Formula & Symmetry & System & Method & Remark & Result \\
\hline
Zr$_{5}$ZnSb$_{2}$ & I4/mcm, No. 140 & - & r²SCAN+rVV10 & - & volume 21.2 Å³/atom \\
NiAlCrO$_{4}$ & Imma, No. 74 & - & r²SCAN+U & - & energy of formation -2.42 eV/atom \\
NaHoGe2Te4 & R3m & - & r²SCAN+rVV10 & - & volume 29.0 Å³/atom \\
Sr$_{2}$LaV$_{2}$O$_{7}$ & C2/m, No. 12 & - & r2SCAN & - & calculated least direct gap 0.44 eV \\
CaScGaO4 & Pnma & (110) surface & r2SCAN & - & surface energy 1.38 J/m2 \\
Ba$_{2}$CuUO$_{6}$ & I4/m, No. 87 & - & r2SCAN & - & net moment 0.00 μB/atom \\
YBiAsCl$_{3}$ & P$\bar{3}$, No. 147 & - & r²SCAN+rVV10 & - & bulk modulus 16 GPa \\
(110) Cu$_{5}$Mo$_{4}$O$_{12}$ surface & C2/m, No. 12 & - & r2SCAN & - & surface energy 0.64 J/m2 \\
(101) La$_{2}$Rh$_{4}$Pb$_{3}$ surface & Cmce, No. 64 & - & r²SCAN+rVV10 & - & work function 3.82 eV \\
BeAl$_{2}$SiP$_{4}$ & Pc, No. 7 & B$_{Si}$ & the study of a defect (r²SCAN, against HSE06's band edges) & - & defect's formation energy in mid-gap, under the growth that favours it 1.00 eV \\
Hf$_{2}$Ni$_{2}$SnGe & P$\bar{4}$m2, No. 115 & - & r²SCAN+rVV10 & - & energy of formation -0.73 eV/atom \\
copper(I) perrhenate (CuReO$_{4}$) & P$\bar{4}$3m, No. 215 & - & r²SCAN+U+rVV10 & - & net moment 0.00 μB/atom \\
Th$_{2}$S$_{3}$F$_{2}$ & Ia$\bar{3}$d, No. 230 & - & r2SCAN & - & density 6.77 g/cm³; energy above competing phases 119 meV/atom; cohesive energy 6.16 eV/atom \\
(210) Ti$_{4}$RuO$_{10}$ surface & P4$_{2}$/mnm, No. 136 & - & r2SCAN & may be polar & surface energy 1.11 J/m2 \\
(001) TaPd$_{5}$Te surface & P4/mmm, No. 123 & - & PBEsol & - & work function 4.64 eV \\
(0001) Ag$_{2}$Cd$_{2}$P$_{3}$S$_{9}$ surface & R32, No. 155 & - & r2SCAN & - & surface energy 0.03 J/m2 \\